With PBEsol, we obtain for Sr3Ca5Ni2S12 [R32, no. 155] a volume of 21 Å³ per atom.

Calculations on Ge2SiN4 [I-42d, no. 122] (-2% strain applied along the [001] axis) with PET-OMAD-S (machine-learned potential) yield a volume of 11 Å³ per atom.

Calculations on TaCl3Br [C2/m, no. 12] with r2SCAN+D3(BJ) yield a bulk modulus of 17 GPa.

With r2SCAN+D3(BJ), we obtain for CTe2 [P42/mnm] a density of 4.053 g/cm³, a mean distance to the nearest neighbour of 1.904 Å, a lattice constant a of 6.885 Å, a lattice constant c of 4.619 Å and a mean distance from the Te site to its first shell of neighbours of 1.904 Å.

Calculations on NbCu3 [Fm-3m] with PBEsol yield a density of states within about 0.2 eV of the Fermi level of 0.370 states/eV per atom and a mean Fermi velocity of 4.076 10⁵ m/s.

Calculations on CaNaAuGeS4 [C2, no. 5] (-1.5% biaxial strain parallel to (010)) with sX-LDA yield a theoretical band gap of 2.4 eV.

With AM05, we obtain for CrCu2ZnN [P4/mmm, no. 123] a net moment of 0.2 μB per atom.

With GLLB-SC, we obtain for PbBrCl [Cmmm] a mean electron mass of 0.38 electron masses.

Calculations on MgHf4Co5 [P4/mmm, no. 123] with MS0 yield a theoretical band gap of 0.0 eV.

With GW (G₀W₀@r2SCAN), we obtain for SnTeS4 [P2/m, no. 10] a theoretical smallest direct gap of 1.810 eV.

Calculations on SnGeBi4Te8 [Cm, no. 8] (+1.5% strain applied along the [010] axis) with r2SCAN+D3(BJ) yield a volume of 34 Å³ per atom.

With PBEsol, we obtain for Au5Co [Cmmm, no. 65] (ferromagnetic (001) sheets with alternating magnetization) a net moment of 0.0 μB per atom.